Simulation summary

When the band of the Si-O stretch of OH bonded to Si (mixed with the motion of the slab's own bonds; the higher in wavenumber of 2 such; one mode per cell) at the reacting site before the step O-H* + SiPh(OMe)3 → O-SiPh(OMe)2* + MeOH on amorphous SiO2 with 4.1 OH per nm² (1.5 nm² cell) is calculated with rev-vdW-DF2 (remark: such values missed their lab check in r2SCAN+rVV10; one small patch, and a learned potential made the glass), the ν̃_harm is 933 cm^-1. We ran r2SCAN+rVV10 on a gain peak (mostly the C-C stretch of CH bonded to two C and Ru; the lower in wavenumber of 2 such) in the infrared difference spectrum (after less before, reacting groups only, field normal to the surface, 20 cm-1 line width) of the step Si-H* + RuCp2 → Si-Ru(C5H5)* + CpH on Si(100)-(2×1) with the dangling bond of each dimer atom saturated by H (simulation cell of 1.2 nm²) (remark: the product may have lower forms) and found that its ν̃_harm is 1120 cm^-1.